Calculated properties

CH₂C(C)CC(CH)CH* → CH₂C(C)CCCH* + CH* on Ru(101̄5) by optB88-vdW//rev-vdW-DF2 (remark: the same calculation in rev-vdW-DF2 missed its lab check) → activation barrier from the adsorbed reactant 0.66 eV
the reaction HF* → F* + H* on Mo(321) by r2SCAN+rVV10//rev-vdW-DF2 (remark: the same calculation in rev-vdW-DF2 missed its lab check) → activation barrier from the adsorbed reactant 0.13 eV, energy of the transition state relative to the gas-phase reactant -0.54 eV
surface step Rh(CH₃C(O)CHC(CH₂)O)(CO)₂* → Rh(CO)₂* + CH₃C(O)CHC(CH₂)O* on the Rh(211) surface by optB88-vdW//rev-vdW-DF2 (remark: the same calculation in rev-vdW-DF2 missed its lab check; an earlier saddle may be higher) → activation barrier from the adsorbed reactant 0.56 eV